An ultrathin sheet of gallium selenide (under an in-plane biaxial strain of +1%) was studied in revPBE, where its electron affinity equals 3.65 eV.